DFT results

When In2MnCdF6 (space group Fm-3m, no. 225) is calculated with OFR2 (remark: not the ground state; doubtful: it includes the strain energy of another functional's geometry), the formation energy from the elements is -1.99 eV atom⁻¹.